Hf3Rh2Zr (space group #123), at the lattice parameters of Hf3TaRh2 by r2SCAN -> ρ(300 K) 35.8 μΩ-cm
AuV (space group #51) by PBEsol -> ρ(300 K) 32.8 μΩ-cm
Al2SrZn2 (space group #139), at the lattice parameters of LaZn2Al2 by PBEsol -> ρ(300 K) 8.8 μΩ-cm
B1 zirconium nitride by r2SCAN -> ρ(300 K) 14.4 μΩ-cm; vs observed: resistivity = 13.6 μΩ cm (cubic (A1))